DFT results

The reaction O-H* + MoCl5 → O-MoCl4* + HCl at a full inhibitor layer of butylphosphonic acid (bound by BuPO3H2 + OH* → PC4H10O3* + H2O; 4.5 per nm²), less one molecule per cell, on hydroxylated m-ZrO2(-111) with 4.5 bridging OH/nm² (1.33 nm² supercell, gas pressure 10 Pa) was studied in transition-state theory on HSE06-D3(BJ)//r²SCAN+rVV10 (remark: not checked against measurements; a surface atom is drawn up, over an unknown barrier; an unconfirmed saddle; other bonds change too; the reference layer relaxed to a lower form; the separated products may be too high; with estimated vibrations), where its log10(r_net / s⁻¹) per site at 250 °C, competing reactions neglected equals -6.9, its log10(r_net / s⁻¹) per site at 400 °C, competing reactions neglected equals -5.5 and its log10(r_net / s⁻¹) per site at 550 °C, competing reactions neglected equals -4.5. Within transition-state theory on rev-vdW-DF2//r²SCAN+rVV10, the reaction Hf(NMe2)4 → HfC8H24N4(H)* (in which the surface's O-H bond parts, with what it took from the surface in brackets; Hf(NMe2)4 = tetrakis(dimethylamido)hafnium) at a full inhibitor layer of methanesulfonic acid (bound by MeSO3H + OH* → CH3SO3* + H2O; 4.2 per nm²) on amorphous HfO2 with 6.7 OH per nm² (1.19 nm² cell, gas at 10 Pa) (remark: not checked against measurements; a product has no bond to the surface, and might desorb; one patch of a glass that a learned potential made; other bonds change too; the product can fall back, so it assumes a further step that takes 1 s; with estimated vibrations) is found to have a log10(r_net / s⁻¹) per site at 150 °C, competing reactions neglected of -18.2, a log10(r_net / s⁻¹) per site at 250 °C, competing reactions neglected of -17.9 and a log10(r_net / s⁻¹) per site at 350 °C, competing reactions neglected of -18.4. Within transition-state theory on optB88-vdW//r²SCAN+rVV10, the reaction C2H5O* → C2H4O + H* at a full inhibitor layer of ethanol (bound by EtOH + OH* → C2H5O* + H2O; 3.4 per nm²) on a-WO3 with 4.1 OH/nm² (W native oxide model) (slab cell with a surface area of 1.46 nm²) (remark: r2SCAN+rVV10 missed its lab check on layers' densities and losses; may be too low, as electrons probably enter the slab's coarsely sampled conduction band; one patch of a glass that a learned potential made; the loss may only thin the layer; with estimated vibrations) is found to have a log10(r_net / s⁻¹) per site at 150 °C, competing reactions neglected of -17.6, a log10(r_net / s⁻¹) per site at 250 °C, competing reactions neglected of -11.0, a log10(r_net / s⁻¹) per site at 350 °C, competing reactions neglected of -6.6 and a log10(r_net / s⁻¹) per site at 450 °C, competing reactions neglected of -3.4. Within transition-state theory on ωB97M-V//r²SCAN+rVV10, the reaction O-H* + Ru(tmm)(CO)3 → O-Ru(CO)3(tmm·H)* (Ru(tmm)(CO)3 = tricarbonyl(trimethylenemethane)ruthenium) at a full inhibitor layer of (3-aminopropyl)triethoxysilane (bound by APTES + H* → SiC7H18NO2* + C2H6O; 1.4 per nm²), less one molecule per cell, on a-SiO2 with a surface OH coverage of 4.1 per nm² (1.45 nm² supercell, gas pressure 10 Pa) (remark: not checked against measurements; from a constrained structure, not a true saddle; one patch of a glass that a learned potential made; the product can fall back, so it assumes a further step that takes 1 s; the slab has a lower form; with estimated vibrations) is found to have a log10(r_net / s⁻¹) per site at 150 °C, competing reactions neglected of -10.6, a log10(r_net / s⁻¹) per site at 250 °C, competing reactions neglected of -8.9 and a log10(r_net / s⁻¹) per site at 350 °C, competing reactions neglected of -7.9. The reaction AlMe2(OiPr) → AlMe(OiPr)* + Me* (AlMe2(OiPr) = isopropoxodimethylaluminium) at a full inhibitor layer of (dimethylamino)trimethylsilane (bound by SiMe3(NMe2) → SiC5H14N* + ½ H2; 2.0 per nm²) on pristine W(110) (1.48 nm² supercell, gas pressure 10 Pa) was studied in transition-state theory on r²SCAN+rVV10 (remark: not checked against measurements; from a constrained structure, not a true saddle; the product can fall back, so it assumes a further step that takes 1 s; the top may be a constrained point on the way into the layer; with estimated vibrations), where its log10(r_net / s⁻¹) per site at 150 °C, competing reactions neglected equals -2.6, its log10(r_net / s⁻¹) per site at 250 °C, competing reactions neglected equals -2.5 and its log10(r_net / s⁻¹) per site at 350 °C, competing reactions neglected equals -3.6. Within transition-state theory on HSE06-D3(BJ)//r²SCAN+rVV10, the reaction OH* + EtOH → OEt* + H2O (EtOH = ethanol) on amorphous MoO3 with 4.1 OH per nm² (a model of molybdenum's native oxide) (1.46 nm² cell, gas at 10 Pa) (remark: r2SCAN+rVV10 missed its lab check on sticking probabilities; one patch of a glass that a learned potential made) is found to have a log10(r_net / s⁻¹) per site at 150 °C, competing reactions neglected of 1.3, a log10(r_net / s⁻¹) per site at 250 °C, competing reactions neglected of 1.0, a log10(r_net / s⁻¹) per site at 350 °C, competing reactions neglected of 0.8 and a log10(r_net / s⁻¹) per site at 450 °C, competing reactions neglected of 0.7. Within transition-state theory on optB88-vdW//r²SCAN+rVV10, the reaction Mo(CO)6 → Mo(CO)5* + CO* at a full inhibitor layer of trimethoxy(phenyl)silane (bound by SiPh(OMe)3 → SiC9H13O3* + ½ H2; 1.3 per nm²) on pristine Mo(110) (1.54 nm² supercell, gas pressure 10 Pa) (remark: not checked against measurements; from a constrained structure, not a true saddle; with estimated vibrations) is found to have a log10(r_net / s⁻¹) per site at 150 °C, competing reactions neglected of 4.2, a log10(r_net / s⁻¹) per site at 250 °C, competing reactions neglected of 4.2 and a log10(r_net / s⁻¹) per site at 350 °C, competing reactions neglected of 4.1. The reaction C5H7O2* + H2 → Hacac + H* at a full inhibitor layer of acetylacetone (enol) (bound by Hacac + OH* → C5H7O2* + H2O; 3.1 per nm²) on amorphous Ta2O5 with 4.7 OH per nm² (1.27 nm² cell, gas at 10 Pa) was studied in transition-state theory on r²SCAN+rVV10 (remark: this method missed its lab check on layers' densities and losses; one patch of a glass that a learned potential made; the loss may only thin the layer; the slab has a lower form), where its log10(r_net / s⁻¹) per site at 150 °C, competing reactions neglected equals -17.3, its log10(r_net / s⁻¹) per site at 250 °C, competing reactions neglected equals -12.3, its log10(r_net / s⁻¹) per site at 350 °C, competing reactions neglected equals -8.9 and its log10(r_net / s⁻¹) per site at 450 °C, competing reactions neglected equals -6.5. The reaction Ru(dmpd)2 → C14H21Ru* + H* (by C-H scission; Ru(dmpd)2 = bis(2,4-dimethylpentadienyl)ruthenium) at a full inhibitor layer of aniline (bound by aniline → C6H6N* + ½ H2; 1.9 per nm²), less one molecule per cell, on pristine Ru(0001) (1.57 nm² supercell, gas pressure 10 Pa) was studied in transition-state theory on optB88-vdW//r²SCAN+rVV10 (remark: not checked against measurements; with estimated vibrations), where its log10(r_net / s⁻¹) per site at 150 °C, competing reactions neglected equals 4.2, its log10(r_net / s⁻¹) per site at 250 °C, competing reactions neglected equals 4.1 and its log10(r_net / s⁻¹) per site at 350 °C, competing reactions neglected equals 4.1. Within transition-state theory on r²SCAN+rVV10, the reaction Mo(PhEt)2 → Mo(PhEt)* + PhEt* (Mo(PhEt)2 = bis(ethylbenzene)molybdenum) at a full inhibitor layer of pyridine (bound by pyridine → C5H4N* + ½ H2; 4.5 per nm²), less one molecule per cell, on pristine (100) surface of TiN (1.78 nm² supercell, gas pressure 10 Pa) (remark: not checked against measurements; a structure isn't fully relaxed; from a constrained structure, not a true saddle; the final products' energy is unknown; with estimated vibrations) is found to have a log10(r_net / s⁻¹) per site at 150 °C, competing reactions neglected of -56.3, a log10(r_net / s⁻¹) per site at 250 °C, competing reactions neglected of -45.9 and a log10(r_net / s⁻¹) per site at 350 °C, competing reactions neglected of -38.8. Within transition-state theory on optB88-vdW//r²SCAN+rVV10, the reaction [C2H3O2]* + Ru(EtCp)2 → EtCp* + [C2H3O2]Ru(EtCp)* (Ru(EtCp)2 = bis(ethylcyclopentadienyl)ruthenium) at a full inhibitor layer of acetic acid (bound by AcOH + OH* → C2H3O2* + H2O; 5.7 per nm²), less one molecule per cell, on wurtzite-structure (B4) CoO(0001) with 5.7 bridging OH per nm², standing in for the native oxide of cobalt (1.40 nm² supercell, gas pressure 10 Pa) (remark: not checked against measurements; from a constrained structure, not a true saddle; the final products' energy is unknown; this method nearly closes the oxide's gap; with estimated vibrations) is found to have a log10(r_net / s⁻¹) per site at 150 °C, competing reactions neglected of -45.4, a log10(r_net / s⁻¹) per site at 250 °C, competing reactions neglected of -37.0 and a log10(r_net / s⁻¹) per site at 350 °C, competing reactions neglected of -31.3. The reaction O-H* + MoCl5 → O-MoCl4* + HCl at a full inhibitor layer of bis(dimethylamino)dimethylsilane (bound by SiMe2(NMe2)2 + H* → SiC4H12N* + C2H7N; 1.8 per nm²) on a-Al2O3 with a surface OH coverage of 7.2 per nm² (1.11 nm² supercell, gas pressure 10 Pa) was studied in transition-state theory on optB88-vdW//r²SCAN+rVV10 (remark: not checked against measurements; from a constrained structure, not a true saddle; one patch of a glass that a learned potential made; the slab has a lower form; the top may be a constrained point on the way into the layer; with estimated vibrations), where its log10(r_net / s⁻¹) per site at 250 °C, competing reactions neglected equals 3.0, its log10(r_net / s⁻¹) per site at 400 °C, competing reactions neglected equals 2.2 and its log10(r_net / s⁻¹) per site at 550 °C, competing reactions neglected equals 1.7. The reaction [C6H17N2Si]* + Hf(NMe2)4 → NMe2* + [C6H17N2Si]Hf(NMe2)3* (Hf(NMe2)4 = tetrakis(dimethylamido)hafnium) at a full inhibitor layer of bis(dimethylamino)dimethylsilane (bound by SiMe2(NMe2)2 → SiC6H17N2* + ½ H2; 0.7 per nm²) on pristine Co(0001) (1.47 nm² supercell, gas pressure 10 Pa) was studied in transition-state theory on r²SCAN+rVV10 (remark: not checked against measurements; from a constrained structure, not a true saddle; the final products' energy is unknown; with estimated vibrations), where its log10(r_net / s⁻¹) per site at 150 °C, competing reactions neglected equals -20.0, its log10(r_net / s⁻¹) per site at 250 °C, competing reactions neglected equals -14.9 and its log10(r_net / s⁻¹) per site at 350 °C, competing reactions neglected equals -13.3. Within transition-state theory on r²SCAN+rVV10, the reaction O-H* + Hf(NMe2)4 → O-Hf(NMe2)3* + HNMe2 (Hf(NMe2)4 = tetrakis(dimethylamido)hafnium) at a full inhibitor layer of bis(dimethylamino)dimethylsilane (bound by SiMe2(NMe2)2 + H* → SiC4H12N* + C2H7N; 1.4 per nm²) on Cu2O(100) with bridging OH at an areal density of 5.6/nm², standing in for copper's native oxide (1.43 nm² supercell, gas pressure 10 Pa) (remark: not checked against measurements; an unconfirmed saddle; with estimated vibrations) is found to have a log10(r_net / s⁻¹) per site at 150 °C, competing reactions neglected of 0.7, a log10(r_net / s⁻¹) per site at 250 °C, competing reactions neglected of -0.4 and a log10(r_net / s⁻¹) per site at 350 °C, competing reactions neglected of -1.2. The reaction N-H* + Ru(tmm)(CO)3 → N-Ru(CO)3(tmm·H)* (Ru(tmm)(CO)3 = tricarbonyl(trimethylenemethane)ruthenium) at a full inhibitor layer of butyltrihydroxysilane (bound by Si(nBu)(OH)3 + NH2* → SiC4H11O3* + NH3; 3.4 per nm²) on a-Si3N4 with 4.3 NH2/nm² and 4.3 NH/nm² (1.16 nm² supercell, gas pressure 10 Pa) was studied in transition-state theory on optB88-vdW//r²SCAN+rVV10 (remark: not checked against measurements; from a constrained structure, not a true saddle; its edge-sharing tetrahedra may be unusually reactive; one patch of a glass that a learned potential made; the final products' energy is unknown; the slab has a lower form; with estimated vibrations), where its log10(r_net / s⁻¹) per site at 150 °C, competing reactions neglected equals -45.9, its log10(r_net / s⁻¹) per site at 250 °C, competing reactions neglected equals -37.2 and its log10(r_net / s⁻¹) per site at 350 °C, competing reactions neglected equals -31.3. The reaction Ru(EtCp)2 → Ru(EtCp)* + EtCp* (Ru(EtCp)2 = bis(ethylcyclopentadienyl)ruthenium) at a full inhibitor layer of 1-octanethiol (bound by OctSH → C8H17S* + ½ H2; 6.1 per nm²), less one molecule per cell, on pristine Cu(111) (1.48 nm² supercell, gas pressure 10 Pa) was studied in transition-state theory on r²SCAN+rVV10 (remark: not checked against measurements; from a constrained structure, not a true saddle; the final products' energy is unknown; the inhibitors move aside, over an unknown barrier; with estimated vibrations), where its log10(r_net / s⁻¹) per site at 150 °C, competing reactions neglected equals -66.8, its log10(r_net / s⁻¹) per site at 250 °C, competing reactions neglected equals -54.1 and its log10(r_net / s⁻¹) per site at 350 °C, competing reactions neglected equals -45.5.